Simulation summary

At the PBE0-D3(BJ)//ωB97X-D3(BJ) level, the gas-phase dissociative ionization e⁻ + PHEt → PEt + H⁺ + 2 e⁻ (remark: not checked against measurements) shows a 0 K thermochemical threshold energy of 16.77 eV.
At the B2GP-PLYP-D3(BJ)//ωB97X-D3(BJ) level, the gas-phase ion-pair formation e⁻ + HfCl4 → HfCl3⁺ + Cl⁻ + e⁻ (remark: not checked against measurements) shows a 0 K thermochemical threshold energy of 9.50 eV.
At the r2SCAN-D4//ωB97X-D3(BJ) level, the gas-phase dissociative electron attachment e⁻ + AlMe2(SMe) → AlMe2 + SMe⁻ (remark: not checked against measurements) shows a 0 K thermochemical threshold energy of 2.08 eV.
At the r2SCAN-D4//ωB97X-D3(BJ) level, gas-phase BH2⁺ production via e⁻ + BH2(AsH3) → BH2⁺ + AsH3 + 2e⁻ (remark: not checked against measurements; the neutral has a lower form) shows a 0 K thermochemical threshold energy of 9.76 eV.
According to CCSD(T)//ωB97X-D3(BJ), the gas-phase dissociative ionization e⁻ + SbCl2(SMe) → SbCl(SMe)⁺ + Cl + 2 e⁻ (remark: not checked against measurements) has a 0 K thermochemical threshold energy of 10.81 eV.
At the CCSD(T)//ωB97X-D3(BJ) level, the gas-phase dissociative electron attachment e⁻ + ZnCl(NEtMe) → Zn(NEtMe) + Cl⁻ (remark: not checked against measurements) shows a 0 K thermochemical threshold energy of 1.17 eV.
At the ωB97M-V//ωB97X-D3(BJ) level, dissociative ionization of gas-phase RuI(CO)2 by electron impact to give Ru(CO)2⁺ + I + 2e⁻ (remark: not checked against measurements) shows a 0 K thermochemical threshold energy of 10.02 eV.
According to ωB97M-V//ωB97X-D3(BJ), the gas-phase reaction e + FeOCl2 → FeCl2 + O⁺ + 2e (remark: not checked against measurements; the double hybrid and the other functionals disagree) has a 0 K thermochemical threshold energy of 15.60 eV.